DFT results

Task: estimate the HSE06 (with r2SCAN's spin-orbit coupling added) result for TiBi12O20 (I23, #197) (gap: HSE06, wavelength: 589, thickness: 500).
Answer: calculated electronic band gap E_g with SOC included 3.24 eV and calculated difference between the minimum direct and fundamental band gaps including spin–orbit coupling 0.28 eV
In the lab, it shows a band gap of 3.1 eV (sillenite, single crystal).

Task: estimate the r2SCAN+rVV10 result for the (011) surface of CuPt2O3 (Cccm) (remark: may be polar).
Answer: E_surf 1.84 J m⁻²

Task: estimate the r2SCAN result for a CuZr(110) slab (P4/nmm, #129).
Answer: E_surf 1.71 J m⁻²

Task: estimate the Boltzmann equation in r2SCAN+rVV10 result for ordered Cd0.5Zn0.5Sb (Pca2_1, #29) (temperature: 300).
Answer: r2SCAN BTE lattice thermal conductivity at 300 K, averaged over x, y and z 1.51 W/mK, r2SCAN BTE phonon thermal conductivity κ_ph in the direction of poorest heat conduction at 300 K 1.42 W/mK, κ_L,max/κ_L,min at 300 K (r2SCAN, BTE) 1.16, mean fractional phonon linewidth at T = 300 K from r²SCAN Boltzmann transport calculations 4.16 % and relative coherence contribution to the lattice thermal conductivity at 300 K (BTE, r2SCAN) 9.13 %